Simulation summary

When the reaction Ge-H* + HfCl4 → Ge-HfCl3* + HCl (ligand exchange on a hydrogen-ended surface) on Ge(111) whose outermost Ge atoms each hold one H (1.25 nm² surface cell) is calculated with transition-state theory on HSE06-D3(BJ)//r2SCAN+rVV10 (remark: not checked against measurements), the lg(r/s⁻¹) per free surface site, gas → TS, 1 Torr, 100 °C is -13.6, the lg(r/s⁻¹) per free surface site, gas → TS, 1 Torr, 200 °C is -10.4, the lg(r/s⁻¹) per free surface site, gas → TS, 1 Torr, 300 °C is -8.3, the lg(r/s⁻¹) per free surface site, gas → TS, 1 Torr, 400 °C is -6.8, the log10 k_ads→TS (k in s⁻¹) at 100 °C is -10.2 and the log10 k_ads→TS (k in s⁻¹) at 200 °C is -5.4.